Si(001)-2×1 with all other surface sites capped by H, band of the scissor of BH2 bonded to two Si (one mode per cell) at the reacting site after the step BH3(g) → BH2* + H* (at neighbouring atoms of two dimers in one row (bare Si and bare Si)), 2.4 nm² supercell by r²SCAN+rVV10 (remark: not checked against measurements; the product may have lower forms) -> infrared intensity (per cell, field normal to the surface) 7.0 km/mol
amorphous InGaZnO4 with 6.9 OH per nm², band of the Ga-O stretch of OH bonded to Ga (the lower in wavenumber of 2 such; one mode per cell) at the reacting site after the step O-H* + O-AlMe2* → (O)2AlMe* + CH4 (earlier: AlMe3 monomer binds at O-H and loses Me as CH4), 1.2 nm² cell by PBEsol (remark: not checked against measurements; one small patch, and a learned potential made the glass; another conformer than in r2SCAN+rVV10; the product may have lower forms; rough, from few k-points) -> infrared intensity (per cell, summed over both in-plane directions) 120 km/mol